Calculations on neutral antisite indium on the copper sublattice (In_Cu) in CaCuIn4 (space group P21/m, No. 11) (24-atom cell) with PBEsol yield a mean density of states in a window of roughly ±0.4 eV centred on E_F of 0.336 states/eV per atom.

Calculations on a neutral Rh vacancy (5-fold site) in CaRh2Al2 (space group P4/nmm) (30-atom cell) with r2SCAN yield a mean density of states in a window of roughly ±0.4 eV centred on E_F of 0.375 states/eV per atom.

With r2SCAN, we obtain for Ti3Co2 (space group P4/mmm, No. 123) a mean density of states in a window of roughly ±0.4 eV centred on E_F of 0.790 states/eV per atom, a spin polarization near the Fermi level of 35.05 % and a max. atomic spin moment m_s of 1.375 μB.

With PBEsol, we obtain for neutral antisite sulfur on the ruthenium sublattice (S_Ru) in RuCu3S4 (space group I-42m, No. 121) (32-atom cell) a mean density of states in a window of roughly ±0.4 eV centred on E_F of 0.452 states/eV per atom.

Calculations on vanadium at the iridium position (site 2 of 2) in TaIr (space group Pmma, No. 51) (8.33% V) with r2SCAN yield a mean density of states in a window of roughly ±0.4 eV centred on E_F of 0.709 states/eV per atom.

With rVV10, we obtain for NiPSe3 (space group C2/m, No. 12) (remark: not the ground state) a mean density of states in a window of roughly ±0.4 eV centred on E_F of 0.440 states/eV per atom, a spin polarization near the Fermi level of 3.46 % and a max. atomic spin moment m_s of 1.040 μB.

Calculations on cobalt at the manganese position (Co_Mn) in ordered Zr0.5Ti1.5Mn (space group P4/mmm, No. 123) (25% Co) with MVS yield a mean density of states in a window of roughly ±0.4 eV centred on E_F of 0.966 states/eV per atom.

Calculations on ZrNbCN (space group P3m1, No. 156) with LDA yield a mean density of states in a window of roughly ±0.4 eV centred on E_F of 0.239 states/eV per atom.

With r2SCAN+rVV10, we obtain for TaNbCo3Al3 (space group P4mm, No. 99) a mean density of states in a window of roughly ±0.4 eV centred on E_F of 0.606 states/eV per atom, a spin polarization near the Fermi level of -8.91 % and a max. atomic spin moment m_s of 1.403 μB.

With PBEsol, we obtain for HfZrCN (space group P3m1) a mean density of states in a window of roughly ±0.4 eV centred on E_F of 0.254 states/eV per atom.

With HSE06, we obtain for Hf3Zr3Zn2O2 (space group Cm, No. 8) a mean density of states in a window of roughly ±0.4 eV centred on E_F of 0.436 states/eV per atom and an enthalpy of mixing ΔH_mix from the Cmcm end members Zr3ZnO and Hf3ZnO of -1.449 meV/atom.

With OFR2, we obtain for SnPtTe4 (space group P-1, No. 2) a mean density of states in a window of roughly ±0.4 eV centred on E_F of 0.290 states/eV per atom.